Simulation summary

## Lu5Si3/AlGaN2 (000-1) Schottky contact
DFT-r2SCAN results
interfacial energy σ: 0.18 J m-2

## DyPtSb (space group F-43m), interstitial H
DD-RSH-CAM results
remark: further charges may be stable; 4f levels left out
E(−/+) - E_VBM: 0.08 eV
E_CBM - E(−/+): 0.60 eV

## In0.5Ga0.5P0.125Sb0.875/CdS1−xSex (x = 0.3125), strained to InAs (110)
HSE06+SOC results
remark: the hole barrier from the first layer into the second missed its lab check
calculated energy gap of In0.5Ga0.5P0.125Sb0.875: 0.361 eV

## Sc-Pt-Sn compound ScPt2Sn (space group No. 63)
DFT-r2SCAN results
Pt-site V_zz: 22.9 ×10²¹ V/m²
quadrupole asymmetry parameter for platinum: 0.99

## NaCaSiO3(OH) (space group No. 4), antisite calcium on the sodium sublattice
DD-RSH-CAM results
E(−/+) - E_VBM: 6.72 eV
E_CBM - E(−/+): 2.05 eV

## Y-Ni-Ir-Ga compound Y2Ni3IrGa4 (space group No. 115), 193Ir Mössbauer spectroscopy
DFT-r2SCAN results
Ir quadrupole splitting: 0.99 mm/s
Ir-site V_zz: 6.43 ×10²¹ V/m²
quadrupole asymmetry parameter for iridium: 0.00

## BaAu2SiS4 (space group No. 23)
r2SCAN+rVV10 results
abs(C_Q) for Au: 586 MHz
highest pure quadrupole resonance frequency of gold: 293 MHz
quadrupole asymmetry parameter for silicon: 0.75

## ScAlCO (space group P63mc), F on O's site, in the growth that favours it most
r2SCAN with HSE06 band edges results
remark: further charges may be stable
defect formation energy at mid-gap: 0.08 eV

## C15H13HgNOS2 (space group No. 9)
r2SCAN+rVV10 results
Hg-site V_zz: -81.8 ×10²¹ V/m²
quadrupole asymmetry parameter for mercury: 0.29

## calcium yttrium gold telluride (CaYAuTe3) (space group No. 63), 197Au Mössbauer spectroscopy
r2SCAN+rVV10 results
Au quadrupole splitting: 0.88 mm/s
Au-site V_zz: 7.86 ×10²¹ V/m²
quadrupole asymmetry parameter for gold: 0.60

## HgCdTeSe (space group R3m)
r2SCAN+rVV10 results
Hg-site V_zz: -0.09 ×10²¹ V/m²
quadrupole asymmetry parameter for mercury: 0.00
abs(C_Q) for Hg: 0.880 MHz
highest pure quadrupole resonance frequency of mercury: 0.440 MHz

## radium indium oxide (Ra2In2O5) (space group No. 46), magnesium substitutional on indium, 4b lattice site, (x, y, z) = (0.25, 0.56, 0.02), growth limit where this defect forms most easily
r2SCAN with HSE06 band edges results
defect formation energy at mid-gap: 0.89 eV

## zirconium cobalt ruthenium boride (ZrCo2RuB) (space group No. 123)
r2SCAN+SOC results
MAE density: -0.38 MJ/m³
magnetocrystalline anisotropy energy: -0.073 meV per magnetic atom

## Y-Rh-Ir compound Y2RhIr (space group No. 123), 193Ir Mössbauer spectroscopy
DFT-r2SCAN results
chemical isomer shift of Ir relative to iridium metal: 1.54 mm/s
Ir quadrupole splitting: -0.17 mm/s
Ir-site V_zz: -1.10 ×10²¹ V/m²
quadrupole asymmetry parameter for iridium: 0.00

## strontium calcium telluride (Sr4CaTe5) (space group No. 139)
HSE06+SOC results
intrinsic S_aa(900 K): -348 μV/K

## cubic CdS (space group No. 216), tantalum at an interstitial site, in the growth environment that most promotes this defect
r2SCAN with HSE06 band edges results
remark: further charges may be stable
formation energy in the +5 charge state with the Fermi level at the valence band maximum: -1.60 eV
formation energy in the +4 charge state with the Fermi level at the valence band maximum: -1.12 eV
formation energy in the +3 charge state with the Fermi level at the valence band maximum: -0.11 eV

## ZnTe (110)/PbTe (100) heterojunction
r2SCAN+rVV10 with HSE06 band edges results
remark: this method missed its lab check
valence band offset ΔE_v (positive if lower in PbTe): -0.25 eV
conduction band offset ΔE_c (positive if lower in PbTe): 1.58 eV

## Si-III, free holes
HSE06+SOC results
300 K Seebeck coefficient when doped to 1e+18 carriers per cubic centimeter: -8 μV/K
300 K Seebeck coefficient when doped to 1e+19 carriers per cubic centimeter: 35 μV/K
300 K Seebeck coefficient when doped to 1e+20 carriers per cubic centimeter: 99 μV/K
300 K Seebeck coefficient when doped to 1e+21 carriers per cubic centimeter: 27 μV/K

## Nb-V-Pt compound NbV2Pt8 (space group No. 12)
DFT-r2SCAN results
quadrupole asymmetry parameter for vanadium: 0.29

## ZnIn2Te2Se2 (space group No. 5)
r2SCAN+rVV10 results
Zn a-axis RMS displacement at 298 K: 0.127 Å
√⟨u_b²⟩ of Zn at 298 K: 0.133 Å
rms displacement of Zn along c at 298 K: 0.127 Å
In a-axis RMS displacement at 298 K: 0.118 Å
√⟨u_b²⟩ of In at 298 K: 0.121 Å
rms displacement of In along c at 298 K: 0.126 Å

## Sb4Se3 (space group No. 166), free holes
r2SCAN+SOC results
remark: The undoped crystal's own electrons and holes change the coefficient by 10 μV/K or more up to 10²⁰ per cm³ at 300 K, up to 10²⁰ at 600 K and up to 10²⁰ at 900 K, and the second set's often at heavier doping and lower temperature too. Those values, of which some even have their sign reversed, hang on the overlap, and on giving electrons and holes the same relaxation time. r2SCAN can close a real gap. HSE06 gives these bands no gap
maximum PF/τ at 300 K: 2.7 ×10¹⁰ W/(m K² s)
maximum PF/τ at 600 K: 1.3 ×10¹⁰ W/(m K² s)
maximum PF/τ at 900 K: 0.63 ×10¹⁰ W/(m K² s)

## AsO2 (space group No. 2)
r2SCAN+rVV10 results
As RMS displacement per axis at 0 K: 0.038 Å
O RMS displacement per axis at 0 K: 0.059 Å

## sodium strontium manganese hydride (NaSr2MnH6) (space group No. 225)
DFT-r2SCAN results
ΔE_hull: 60 meV atom⁻¹

## 10H-SiC (space group No. 156)
DFT-r2SCAN results
remark: signs depend on the cell's orientation
Pockels tensor component r51: 0.29 pm/V
Pockels tensor component r13: 0.29 pm/V
Pockels tensor component r33: -0.20 pm/V

## RbSc2Br6 (space group C2/m)
r2SCAN+rVV10 shifted to the HSE06 gap results
refractive index n (λ = 589 nm): 1.49

## cobalt iridium sulfide (Co8IrS8) (space group No. 225)
DFT-r2SCAN results
remark: The state that began with all its spins parallel has lost its moments, and lies 1.9 meV per spin above this order in r2SCAN, which is far less than parallel spins do in the model. So its spins don't follow the model, and none of these values can be relied on
paramagnetic Curie temperature θ_p: -354 K

## Cu2HgSnTe3Se (space group No. 8)
r2SCAN+rVV10 results
Cu a-axis RMS displacement at 298 K: 0.137 Å
√⟨u_b²⟩ of Cu at 298 K: 0.140 Å
rms displacement of Cu along c at 298 K: 0.143 Å
Hg a-axis RMS displacement at 298 K: 0.166 Å
√⟨u_b²⟩ of Hg at 298 K: 0.156 Å
rms displacement of Hg along c at 298 K: 0.150 Å

## Bi2SiO5 (110)/La2TiO5 (001) heterojunction
r2SCAN+rVV10 with HSE06 band edges results
remark: this method missed its lab check
conduction band offset ΔE_c (positive if lower in La2TiO5): -0.72 eV

## nickel gold selenide (NiAuSe4) (space group No. 10)
DFT-r2SCAN results
magnetic ordering (Curie) temperature: 232 K
T_MF: 340 K
paramagnetic Curie temperature θ_p: 340 K

## terbium iridium silicide (TbIr2Si2) (space group No. 139)
DFT-r2SCAN results
ħω of the lowest plasmon: 17.32 eV
bandwidth of hyperbolic dispersion: 0.00 eV

## beryllium zinc tin arsenide (BeZnSn2As4) (space group No. 82), oxygen substitutional on arsenic
DFT-HSE06 results
remark: further charges may be stable
E(−/+) - E_VBM: 0.39 eV
E_CBM - E(−/+): 0.76 eV

## Sr-Mg-Au compound SrMg3Au3 (space group No. 176)
DFT-r2SCAN results
Au-site V_zz: 28.8 ×10²¹ V/m²
quadrupole asymmetry parameter for gold: 0.22
abs(C_Q) for Au: 381 MHz
highest pure quadrupole resonance frequency of gold: 192 MHz